AuBaMg₂Pt (I4mm, no. 107), neutral carbon at an interstitial site (Cᵢ), supercell of 25 atoms; r2SCAN+D3(BJ)-ATM; D(E) averaged from about 0.4 eV below to about 0.4 eV above EF: 0.385 states/eV per atom
osbornite (NTi); LDA; D(E) averaged from about 0.4 eV below to about 0.4 eV above EF: 0.413 states/eV per atom